zinc-blende GaAs (F-43m), Zn on Ga's site next to interstitial H, charge 0, atom: As with 1 H at 1.52 Å and 3 Ga at 2.46 Å, 1.5 Å from the defect by PBEsol ΔSCF on r2SCAN geometries (remark: such values missed their lab check; one k-point can split like atoms by about 0.3 eV) -> E_B(As 3d) − E_B(As 3d, perfect crystal) 0.47 eV
CuAu-type In0.5Ga0.5As, Si_Ga–V_As pair, In and Ga in alternate (001) planes (the real alloy is mostly random), charge 0, atom: As with 1 Si at 2.47 Å, 1 Ga at 2.49 Å and 2 In at 2.63 to 2.64 Å, 2.5 Å from the defect by HSE06 ΔSCF on r2SCAN geometries (remark: such values missed their lab check; one k-point can split like atoms by about 0.3 eV) -> E_B(As 3d) − E_B(As 3d, perfect crystal) 0.04 eV
In0.5Ga0.5As(110) with an overlayer of Al2O3, As atom (bonded to 2 Ga at 2.52 to 2.56 Å, 1 As at 2.57 Å and 1 In at 2.78 Å; 1.8 Å from the defect's centre; 1.4 Å into the In0.5Ga0.5As from the interface) at an As dangling bond (backed by two Ga and one In) with added F (charge 0; 0.3 Å into the amorphous Al2O3 from the interface) in a stack by HSE06 ΔSCF (remark: atoms' shifts narrowly missed their lab check; one small model of the interface; the alloy is an ordered stand-in; the passivant doesn't stay bonded at the defect; the defect has rebonded away from its first site) -> As 3d core-level shift relative to the mean binding energy inside defect-free In0.5Ga0.5As 0.43 eV
cubic BAs (F-43m), As on B's site next to a vacancy of B, charge -1, atom: As with 4 As at 2.37 to 2.40 Å, part of the defect by HSE06 ΔSCF on r2SCAN geometries (remark: such values missed their lab check; one k-point can split like atoms by about 0.3 eV) -> E_B(As 3d) − E_B(As 3d, perfect crystal) 0.09 eV
Al2O3 on As-terminated GaAs(001), As atom (bonded to 1 Al at 2.38 Å, 1 As at 2.48 Å and 2 Ga at 2.48 to 2.53 Å; 2.5 Å from the defect's centre; 1.4 Å into the GaAs from the interface) at an As dangling bond (backed by two Ga and one As) (charge -1; 1.2 Å into the GaAs from the interface) in a stack by PBEsol ΔSCF on HSE06 geometries (remark: atoms' shifts narrowly missed their lab check; one small model of the interface) -> As 3d core-level shift relative to the mean binding energy inside defect-free GaAs -0.09 eV, initial-state term of the As 3d XPS chemical shift, measured from the mean peak position within the GaAs layer of the defect-free model -0.19 eV, final-state contribution to the As 3d binding-energy shift relative to the mean line inside defect-free GaAs 0.10 eV